formula  space group  functional  remark  result
KLiMoO4·H2O  Pbca  r²SCAN  -  number of electrons in occupied 1s states per H atom 0.4; occupied H 1s band centre relative to the VBM -6.09 eV
BaNi2S4  P21/m  r²SCAN shifted to the HSE06 gap  -  calculated absorption edge offset above Eg 0.19 eV; photon energy hν at the 10 per micron onset of direct absorption 2.32 eV; absorption coefficient at 589 nm from direct transitions 0.00 per μm; ideal PCE at 0.5 μm absorber thickness (direct transitions only) 17.3 %
orthorhombic CaTmCuSe2S  No. 63  HSE06  4f levels left out  calculated direct band gap 2.31 eV
As8Se9  R-3m  r²SCAN+rVV10  -  C11 120 GPa; C12 31.6 GPa; C13 23.3 GPa; C33 34.3 GPa; C44 19.6 GPa; C14 -10.2 GPa